Calculated properties

When LaMoN$_{3}$ (space group Pmc2$_{1}$, #26) (uniaxially strained by -1.6% along [010]) is calculated with r2SCAN, the d$_{max}$ from Mo to its first coordination shell is 2.019 angstrom.
We ran MACE-MPA-0 (machine-learned potential) on Li$_{2}$TlP (space group Fm-3m, #225) (remark: without LO-TO splitting) and found that its highest phonon wavenumber at q = 0 (without LO–TO splitting) is 271 1/cm.
When BaSrCdMoO$_{6}$ (space group F-43m, #216) is calculated with HSE06 (remark: without LO-TO splitting), the highest phonon wavenumber at q = 0 (without LO–TO splitting) is 855 1/cm.
When HfSnS$_{4}$ (space group P3m1, #156) (uniaxially strained by +4.5% along [1-100]) is calculated with rev-vdW-DF2 (remark: without LO-TO splitting), the highest phonon wavenumber at q = 0 (without LO–TO splitting) is 335 1/cm.
We ran HISS on NbNi2Ga (space group Immm) and found that its calculated energy gap is 0.00 eV. Measurements on NbNi2Ga (Heusler, Fm-3m) find a band gap of 0 eV (a metal, no gap).
We ran r2SCAN-L on BeZnS$_{2}$ (space group R3m, #160) (-1.6% (0001) biaxial strain) and found that its strain-induced change in total energy is 5.472 meV/atom and its average in-plane stress (tensile positive) is -2.942 GPa.
We ran PBEsol on Ca2Au (space group I4/mmm) (on the lattice of Ca2Rh) and found that its calculated energy gap is 0.00 eV.
When InAl4As4Sb (space group Imm2) is calculated with vdW-DF3-opt1, the calculated energy gap is 0.82 eV.
We ran PBEsol on La$_{2}$Zn$_{2}$Sn (space group Immm, #71) and found that its lowest Γ-point phonon frequency excluding acoustic modes (imaginary reported as negative) is 64.95 1/cm, its electron-phonon coupling strength λ is 0.866 and its mean free path l$_{e}$ of conduction electrons at 300 K is 2.019 nm.
We ran MACE-MPA-0 (machine-learned potential) on Y4MgAg (space group P4/mmm) and found that its B$_{0}$ is 40 GPa.
When ZrCu$_{2}$Sn (space group Fm-3m, #225) is calculated with vdW-DF-C09 (remark: without LO-TO splitting), the highest phonon wavenumber at q = 0 (without LO–TO splitting) is 186 1/cm.
When ScAlO$_{3}$ (space group R-3c, #167) is calculated with PBEsol (remark: doubtful: the cell is unstable against strain in DFT), the C$_{11}$ is 85.81 GPa, the C$_{12}$ is 517.0 GPa, the C$_{13}$ is 91.88 GPa, the C$_{33}$ is 316.7 GPa and the C$_{44}$ is 104.0 GPa.
We ran r2SCAN on Cd$_{2}$Sn$_{2}$AsSb$_{3}$ (space group C2, #5) (uniaxially strained by +3% along [100]) and found that its cell length a is 14.64 angstrom, its lattice parameter b is 6.388 angstrom, its c lattice constant is 6.433 angstrom, its crystal density is 5.579 g/cm³, its nearest-neighbor distance averaged over all atoms is 2.732 angstrom and its shortest Sn–X distance (X in the first shell) is 2.675 angstrom.
We ran HSE06 on Mg$_{2}$Cd$_{3}$S$_{3}$Se$_{2}$ (space group R3m, #160) (+1.5% (0001) biaxial strain) and found that its V/N is 26.2 Å^3/atom.
We ran r2SCAN on ordered Mg$_{0.5}$Zn$_{0.5}$O (space group P-6m2, #187) (uniaxially strained by +1.6% along [1-100]) and found that its average κ$_{L}$ at 300 K is 26.62 W m-1 K-1, its κ$_{lat}$ ⊥ c at 300 K is 23.33 W m-1 K-1, its κ$_{ph}$ ∥ c at 300 K is 33.20 W m-1 K-1 and its κ$_{l}$,avg (300 K, no isotope scattering) is 27.63 W m-1 K-1.
When SrHfF$_{6}$ (space group Fm-3m, #225) is calculated with PBEsol, the B$_{0}$ is 52 GPa.